compound  space group  case  functional  remark  result
Ru(0001) (clean surface)  -  reaction SiMe3(NHSiMe3) → SiMe3* + NHSiMe3* (SiMe3(NHSiMe3) = hexamethyldisilazane), 1.01 nm² cell, gas at 10 Pa  transition-state theory on optB88-vdW//r²SCAN+rVV10  r2SCAN+rVV10 missed its lab check on sticking probabilities; crowded by its periodic images; from a constrained structure, not a true saddle; the product can fall back, so it assumes a further step that takes 1 s; with estimated vibrations  log10(net TOF / s⁻¹) at 150 °C, without competing reactions 2.2; log10(net TOF / s⁻¹) at 250 °C, without competing reactions 0.2; log10(net TOF / s⁻¹) at 350 °C, without competing reactions -2.2; log10(net TOF / s⁻¹) at 450 °C, without competing reactions -3.9
(100)-(2×1) Si0.5Ge0.5 with one Cl on each dimer atom  -  etch step (*Si)SiCl3 + Cl2(g) → *SiCl + SiCl4(g) (Cl2 breaking the last Si-Si back bond; once the site has reacted with 2 Cl2), 1.22 nm² cell  HSE06-D3(BJ)//r²SCAN+rVV10  not checked against measurements; includes the strain of a crowded layer; one random arrangement of the alloy  energy of the separated products relative to the separated reactants -4.26 eV
the reaction H2O2* → OOH* + H* on W(110)  -  -  optB88-vdW//rev-vdW-DF2  the same calculation in rev-vdW-DF2 missed its lab check; probably too high; only an estimate, as no saddle converged; a reactant or product has no intact minimum  ETS − E(gas-phase reactant) -1.58 eV
Fe(CO)3⁺ + C2H4 + 2e⁻ channel in electron ionization of gas-phase Fe(C2H4)(CO)3  -  -  r²SCAN-D4//ωB97X-D3(BJ)  not checked against measurements; a ground state's spin is unsure  thermochemical threshold Eth(0 K) 9.15 eV
isolated neutral Kr–Ag atom pair  -  lowest electronic state found, spin-unrestricted  scalar-relativistic r²SCAN  -  2M_S at R = 0.3 Å 1; 2M_S at R = 0.35 Å 1; 2M_S at R = 0.45 Å 3; 2M_S at R = 0.5 Å 3; 2M_S at R = 0.6 Å 1; 2M_S at R = 0.7 Å 1
amorphous InGaZnO4 of low density (5.24 g/cm³)  -  In atom (neighbours O at 2.07, 2.09, 2.13, 2.13 and 2.21 Å; nearest metal Ga at 3.03 Å; 2.12 Å from the defect) at an O vacancy (charge +1; the missing O was bonded to 2 In and 2 Zn; nearest metals In at 1.8 Å, In at 2.1 Å, Zn at 2.2 Å, Zn at 2.3 Å and Ga at 3.4 Å)  r2SCAN  not checked against measurements; a learned potential made the glass; this method's Ga and In couplings were 30 to 70% too small in two measured radicals; the isotropic part lacks core polarization; this form is never the stable one in HSE06  ¹¹⁵In hyperfine tensor average (Axx + Ayy + Azz)/3 165 MHz; ¹¹⁵In A-tensor principal value (smallest by absolute value) 138 MHz; principal value of A(¹¹⁵In) with the second-largest magnitude 142 MHz; A_max(¹¹⁵In) (hyperfine principal value of largest magnitude) 215 MHz
Cu (copper)  Fm-3m, cubic  Mg-S complex formed by replacing two Cu atoms with one Mg and one S, 108-site supercell, 2.63 Å apart, on lattice sites 2.53 Å apart, sharing 4 host neighbours  PBEsol on rescaled r²SCAN geometries  the same calculation in r2SCAN missed its lab check on indium's pairs in Cu and Ag  binding energy (positive for attraction) 0.169 eV
4H-silicon carbide  -  F-on-C substitution, on the quasi-cubic site of C, net spin 0 μB at charge +1 and 1 μB at charge 0  DD-r²SCAN + one-dimensional multiphonon theory with HSE06 coupling  from an extrapolated curve; near or past the s-wave limit, so it only shows fast capture; such values missed their lab check badly, and real capture can be far faster  σn (direct multiphonon, 300 K, q = +1) 7.8e-13 cm²
Si0.75Ge0.25(001)-(2×1) at the Si in-plane lattice parameter (ε = −1.0%), otherwise clean  -  reaction H* + H* → H2(g) (recombinative desorption) at the two atoms of one dimer (Ge-H and Ge-H), 2.36 nm² cell  r²SCAN+rVV10  not checked against measurements; one random arrangement of the alloy; other bonds change too; the surface rearranged as it relaxed  E_rxn to fully separated products 1.27 eV; reaction energy with products still adsorbed 1.20 eV; E_des (product) 0.07 eV
amorphous Ga2O3 (a-Ga2O3)  -  Ga atom (neighbours O at 1.87, 1.93, 1.96, 1.96 and 2.19 Å; nearest metal Ga at 2.96 Å; 4.47 Å from the defect) at an O vacancy holding two H (charge +1; as one H on metal and a hydroxyl; the missing O was bonded to 3 Ga; nearest metals Ga at 1.9 Å, Ga at 1.9 Å, Ga at 2.5 Å, Ga at 3.3 Å and Ga at 3.5 Å)  r2SCAN  not checked against measurements; a learned potential made the glass; this method's Ga and In couplings were 30 to 70% too small in two measured radicals; the isotropic part lacks core polarization; this form is never the stable one in HSE06  ⁶⁹Ga Fermi-contact hyperfine constant 94.2 MHz; ⁶⁹Ga hyperfine tensor principal component with the smallest absolute value 92.7 MHz; intermediate-magnitude ⁶⁹Ga A-tensor principal component 93.1 MHz; largest-magnitude principal value of the ⁶⁹Ga hyperfine tensor 96.7 MHz
isolated neutral Lu–Ir atom pair  -  lowest electronic state found, head-on collision, by centre-of-mass energy  scalar-relativistic LDA  not checked against measurements; lacks spin-orbit coupling, which matters here  classical turning point at 1 eV 1.665 angstrom; classical turning point at 3 eV 1.630 angstrom; classical turning point at 10 eV 1.538 angstrom; classical turning point at 30 eV 1.394 angstrom; classical turning point at 100 eV 1.183 angstrom
ZnTe (zinc telluride)  -  Re-on-Zn substitution  HSE06  a charge may not be stable  spectral width of the emission at T = 300 K (h⁺ capture, initial q = -1) 0.23 eV
HfO2 (polar orthorhombic, No. 29) doped with In and Nb on 3.12% and 3.12% of the cation sites respectively  -  stress-free, one quasi-random Hf30InNbO64 cell, uniform polarization reversal with the polar and spacer layers swapping roles  PBEsol  the same calculation in r2SCAN+rVV10 missed its lab check; real films switch at far lower fields  homogeneous-switching coercive field from the path's steepest slope, forward 15.0 MV/cm; Ec (intrinsic, max. path slope, backward) 14.9 MV/cm
hydroxylated monoclinic HfO2(-111), with 2.3 terminal OH and 2.3 bridging OH per nm²  -  F atom (in F5W; bonded to W, and to Hf of the surface; F-W 2.10 Å, F-surface Hf 2.13 Å; one of 2 alike) of the adsorbed product of the step O-H* + WF6 → O-WF5* + HF, coverage 0.76 per nm²  r²SCAN ΔSCF on r²SCAN+rVV10 geometries  not checked against measurements; the product may have lower forms  F 1s binding energy shift relative to F bonded to W in gas-phase WF6 -3.52 eV; initial-state term of ΔEB(F 1s) relative to F attached to W in WF6 gas -2.26 eV; screening term in ΔEB(F 1s) relative to W-bound F in WF6(g) -1.26 eV
gas-phase dissociative electron attachment e⁻ + HfF3(NMe2) → HfF3 + NMe2⁻  -  -  PBE0-D3(BJ)//ωB97X-D3(BJ)  not checked against measurements  thermochemical threshold Eth(0 K) 3.58 eV
W in place of one Al atom in the top plane of the Al/Rh-terminated RhAl(110) surface  -  -  r²SCAN+rVV10 on rescaled rev-vdW-DF2 geometries  the same calculation in rev-vdW-DF2 missed its lab check on pure metals  reaction energy ΔE for host + W(s) → W-substituted host + Al(s) 3.21 eV; segregation energy E_seg with respect to the same type of site at a depth of 4.3 Å (negative if this site is favoured) -0.41 eV
reaction RhH(PF3)2(g) + e⁻ → Rh(PF3)2⁺(g) + H(g) + 2e⁻  -  -  PBE0-D3(BJ)//ωB97X-D3(BJ)  not checked against measurements  thermochemical threshold Eth(0 K) 10.19 eV
a 4-atom Mo cluster on bare CoSi2(111), ending in a Si-Co-Si trilayer  -  lowest form found, unreacted with the surface  r²SCAN+rVV10  this method missed its lab check; a much lower form may have been missed; rests on an intact structure that is metastable against reacting with the surface; the flat form isn't level  dissociation energy for loss of one atom as an isolated adatom 0.86 eV
amorphous InGaZnO_x (In/Ga/Zn molar ratio 1/1/2)  -  In atom (bonded to 6 O at 2.13 to 2.23 Å), defect-free, quenched sample 4  LAK on r²SCAN geometries  such values missed their lab check, which had only other elements; a learned potential made the glass  C_Q(¹¹⁵In) -72 MHz
NiSi2 (nickel disilicide)  Fm-3m, cubic  vacancy-mediated Ge diffusion on the Si sublattice, path: the lowest for long-range travel  RPBE  not checked against measurements  lowest principal component of the activation elastic dipole tensor, transition state minus the orientation average of the ground state (positive if the crystal expands) 0.6 eV; middle eigenvalue of ΔP = P_saddle − ⟨P_ground state⟩, with ⟨ ⟩ the average over orientations (positive for lattice expansion) 1.6 eV; ΔP_max, largest principal elastic dipole of the transition state after subtracting the orientation-averaged ground-state dipole (positive for dilatation of the crystal) 4.3 eV
pristine amorphous Al2O3  -  reaction HfCl4 → HfCl3* + Cl* (dissociative adsorption), 1.11 nm² cell  HSE06-D3(BJ)//r²SCAN+rVV10  r2SCAN+rVV10 missed its lab check on barriers; one patch of a glass that a learned potential made  activation energy Ea measured from the adsorbed state 0.11 eV; ΔE‡ relative to separated reactants -3.14 eV; reverse barrier 0.30 eV
gas-phase reaction Zn(acac)2 + HF → ZnF(acac) + Hacac  -  acac: acetylacetonato  ωB97M(2)//PBE0-D3(BJ)  not checked against measurements; the saddle lies below the separated products; the barrier from the reactants' complex may be much higher  one-step activation enthalpy at 298 K relative to the separated reactants 11.6 kJ mol⁻¹
amorphous InGaZnO_x (In/Ga/Zn molar ratio 10/1/1)  -  In atom (bonded to 6 O; to 5 O without the defect; 2.97 Å from the defect) at interstitial H (charge -1; as a hydroxyl; nearest metals Ga at 2.4 Å, In at 2.8 Å, In at 3.0 Å, In at 3.1 Å and In at 3.1 Å)  LAK on r²SCAN geometries  such values missed their lab check, which had only other elements; a learned potential made the glass; metals trap two of the electrons, and in HSE06 such forms are almost never as stable as charge +1; includes a lasting rearrangement of the glass  C_Q(¹¹⁵In) 169 MHz
Ga(CH3)3 + AlI3 → Ga(CH3)2I + Al(CH3)I2 (gas-phase ligand exchange)  -  -  ωB97X-D3(BJ)  -  reacting Ga-C bond length in reactant 1 1.97 angstrom; Mayer bond order (MBO) of the reactive Ga–C bond in the first reactant 1.03; Hirshfeld partial charge on the Ga atom of the first reactant 0.52 e; second reactant's reacting Al–I bond length 2.43 angstrom; MBO of the reacting Al–I bond in reactant 2 1.29; Hirshfeld charge of the aluminum atom in the second reactant 0.35 e
gaseous Cu(OH)(Me-amd)  -  name: (N,N'-dimethylacetamidinato)(hydroxo)copper  B2GP-PLYP-D3(BJ)//ωB97X-D3(BJ)  not checked against measurements; the double hybrid and the other functionals disagree  vertical EA 1.61 eV; adiabatic electron affinity (anion optimises to a rearranged structure) 2.78 eV
hydrogenated amorphous silicon carbonitride (SiCN:H) with 39% H (modelled as Si36N22C28H54)  -  reaction Si-C + H2 → Si-H + H-C of one molecule with one Si-C bond, lowest found in a search over such bonds  rev-vdW-DF2 on r²SCAN+rVV10 geometries  barely checked against measurements; the glass is a bond-switching model; probably about 0.2 eV too low, to judge by coupled cluster on molecules  E(TS) − E(free molecule) − E(empty glass) 1.82 eV
Si–Si bond cleavage in the SiGe cluster model SiH2(OH)-Si(SiH3)2GeH3 by HF2⁻ in aqueous solution  -  3 further explicit waters, etchant at 1 mol/L, associative path  ωB97M-V/SMD//B3LYP-D4  this method missed its lab check  ΔG‡ of TS4 (H transfer) measured from the separated reactants at 25 °C 34.2 kJ mol⁻¹; free energy of the product complex with respect to the isolated reactants at 25 °C -95.5 kJ mol⁻¹
orthorhombic germanium selenide  -  Ti-on-Ge substitution  HSE06  unreliable, as a larger cell changes the relaxation energy greatly; this method missed its lab check on levels  Franck–Condon shift for electron capture at charge +1 0.17 eV; average vibrational quantum for electron capture by a centre of charge +1 22 meV
gas-phase reaction CoI2 + H2 → CoHI + HI  -  -  transition-state theory on CCSD(T)//PBE0-D3(BJ)  not checked against measurements; the saddle lies below the separated products; spin-orbit coupling is treated only roughly; the program warned about an electronic state; oxidative addition wasn't searched  decadic logarithm of the rate per molecule (s⁻¹) at T = 200 °C with 100 Pa of the co-reactant -9.3; decadic logarithm of the rate per molecule (s⁻¹) at T = 300 °C with 100 Pa of the co-reactant -6.6; decadic logarithm of the rate per molecule (s⁻¹) at T = 400 °C with 100 Pa of the co-reactant -4.7
D019 Al3Y  -  averaged over orientations, single crystal with fully diffuse surfaces  RPBE + a Boltzmann size-effect model  not checked against measurements; its bulk resistivity comes from a calculation that missed its lab check  film resistivity ρ at t = 5 nm, T = 295 K 41.5 micro-ohm cm; film resistivity ρ at t = 10 nm, T = 295 K 31.4 micro-ohm cm; film resistivity ρ at t = 20 nm, T = 295 K 25.9 micro-ohm cm; film resistivity ρ at t = 50 nm, T = 295 K 22.6 micro-ohm cm
ligand exchange between [WO3(OH)]⁻ and C6H8O7 yielding [WO2(C6H6O7)(OH)]⁻ and H2O in aqueous solution  -  ligand, in any protonation state: citrate  LC-ωPBE-D3(BJ)/SMD//B3LYP-D4 with no outer waters  not checked against measurements, and ωB97M-V/SMD's mean absolute error on binding constants is 8.1 log units  log Keq at 25 °C 9.5
amorphous SiO2 of low density  -  one CO molecule, at one cell's bottleneck, in a ring of 9 Si and 9 O atoms, centred 2.88 Å from the nearest atom of the undisturbed glass, closest contact C to O 2.85 Å  PBE0-D3(BJ) on r²SCAN+rVV10 geometries  not checked against measurements; the glass is a bond-switching model  permeation activation energy EP (maximum along the most favorable pathway through the glass, measured from the free gas) -0.11 eV; diffusion activation energy ED (maximum along the most favourable pathway through the glass, measured from the most stable site) 0.22 eV